DFT results

AuCu3-type Pd₃Mg by DFT-r2SCAN (remark: not checked against measurements) -> share of the projected density of states at the Fermi level (Mg s orbitals) 5 %, share of the projected density of states at the Fermi level (Mg p orbitals) 1 %, share of the projected density of states at the Fermi level (Pd s orbitals) 6 %, share of the projected density of states at the Fermi level (Pd p orbitals) 3 %, share of the projected density of states at the Fermi level (Pd d orbitals) 86 %
Ni₂CaSi₂ (I4/mmm, tetragonal) by DFT-r2SCAN (remark: not checked against measurements) -> share of the projected density of states at the Fermi level (Si s orbitals) 3 %, share of the projected density of states at the Fermi level (Si p orbitals) 35 %, share of the projected density of states at the Fermi level (Si d orbitals) 1 %
B31 NiSi by DFT-r2SCAN (remark: not checked against measurements) -> share of the projected density of states at the Fermi level (Ni s orbitals) 1 %, share of the projected density of states at the Fermi level (Ni p orbitals) 3 %, share of the projected density of states at the Fermi level (Ni d orbitals) 50 %, share of the projected density of states at the Fermi level (Si s orbitals) 9 %, share of the projected density of states at the Fermi level (Si p orbitals) 35 %, share of the projected density of states at the Fermi level (Si d orbitals) 1 %
Pd₂LaSi₂ (I4/mmm, tetragonal) by DFT-r2SCAN (remark: not checked against measurements) -> share of the projected density of states at the Fermi level (Pd d orbitals) 31 %, share of the projected density of states at the Fermi level (Si s orbitals) 4 %, share of the projected density of states at the Fermi level (Si p orbitals) 29 %, share of the projected density of states at the Fermi level (Si d orbitals) 1 %
Heusler Ni2HfAl (Fm-3m) by DFT-r2SCAN (remark: not checked against measurements) -> share of the projected density of states at the Fermi level (Ni d orbitals) 52 %
BeTa₂ (I4/mcm, tetragonal) by DFT-r2SCAN (remark: not checked against measurements) -> share of the projected density of states at the Fermi level (Ta s orbitals) 5 %, share of the projected density of states at the Fermi level (Ta p orbitals) 6 %, share of the projected density of states at the Fermi level (Ta d orbitals) 80 %, share of the projected density of states at the Fermi level (Be s orbitals) 2 %, share of the projected density of states at the Fermi level (Be p orbitals) 6 %
LiIrAl2 (Fm-3m) by DFT-r2SCAN (remark: not checked against measurements) -> share of the projected density of states at the Fermi level (Al p orbitals) 55 %, share of the projected density of states at the Fermi level (Al d orbitals) 1 %
CaCu5 (P6/mmm) by DFT-r2SCAN (remark: not checked against measurements) -> share of the projected density of states at the Fermi level (Ca s orbitals) 8 %, share of the projected density of states at the Fermi level (Ca p orbitals) 2 %, share of the projected density of states at the Fermi level (Ca d orbitals) 6 %, share of the projected density of states at the Fermi level (Cu s orbitals) 36 %, share of the projected density of states at the Fermi level (Cu p orbitals) 21 %, share of the projected density of states at the Fermi level (Cu d orbitals) 27 %
SnAuCu (I4/mmm, tetragonal) by DFT-r2SCAN (remark: not checked against measurements) -> share of the projected density of states at the Fermi level (Cu s orbitals) 5 %, share of the projected density of states at the Fermi level (Cu p orbitals) 5 %, share of the projected density of states at the Fermi level (Cu d orbitals) 11 %, share of the projected density of states at the Fermi level (Au s orbitals) 7 %, share of the projected density of states at the Fermi level (Au p orbitals) 5 %, share of the projected density of states at the Fermi level (Au d orbitals) 10 %
Re₃N (P6̄m2, hexagonal) by DFT-r2SCAN (remark: not checked against measurements) -> share of the projected density of states at the Fermi level (Re s orbitals) 1 %, share of the projected density of states at the Fermi level (Re p orbitals) 1 %, share of the projected density of states at the Fermi level (Re d orbitals) 92 %, share of the projected density of states at the Fermi level (N p orbitals) 6 %
Li (Im-3m) by DFT-r2SCAN (remark: not checked against measurements) -> share of the projected density of states at the Fermi level (Li s orbitals) 72 %, share of the projected density of states at the Fermi level (Li p orbitals) 28 %
ScNiAl₂ (Cmcm, orthorhombic) by DFT-r2SCAN (remark: not checked against measurements) -> share of the projected density of states at the Fermi level (Ni s orbitals) 1 %, share of the projected density of states at the Fermi level (Ni p orbitals) 3 %, share of the projected density of states at the Fermi level (Ni d orbitals) 16 %
auricupride (AuCu₃) by DFT-r2SCAN (remark: not checked against measurements) -> share of the projected density of states at the Fermi level (Cu s orbitals) 26 %, share of the projected density of states at the Fermi level (Cu p orbitals) 18 %, share of the projected density of states at the Fermi level (Cu d orbitals) 30 %, share of the projected density of states at the Fermi level (Au s orbitals) 12 %, share of the projected density of states at the Fermi level (Au p orbitals) 5 %, share of the projected density of states at the Fermi level (Au d orbitals) 9 %
Ta3Be2 (P4/mbm) by DFT-r2SCAN (remark: not checked against measurements) -> share of the projected density of states at the Fermi level (Ta s orbitals) 4 %, share of the projected density of states at the Fermi level (Ta p orbitals) 5 %, share of the projected density of states at the Fermi level (Ta d orbitals) 83 %, share of the projected density of states at the Fermi level (Be s orbitals) 2 %, share of the projected density of states at the Fermi level (Be p orbitals) 6 %
theta-TaN (P6̄m2, hexagonal) by DFT-r2SCAN (remark: not checked against measurements) -> share of the projected density of states at the Fermi level (Ta d orbitals) 96 %, share of the projected density of states at the Fermi level (N p orbitals) 4 %
PtCu3 (Pm-3m) by DFT-r2SCAN (remark: not checked against measurements) -> share of the projected density of states at the Fermi level (Pt s orbitals) 3 %, share of the projected density of states at the Fermi level (Pt p orbitals) 3 %, share of the projected density of states at the Fermi level (Pt d orbitals) 17 %, share of the projected density of states at the Fermi level (Cu s orbitals) 28 %, share of the projected density of states at the Fermi level (Cu p orbitals) 7 %, share of the projected density of states at the Fermi level (Cu d orbitals) 42 %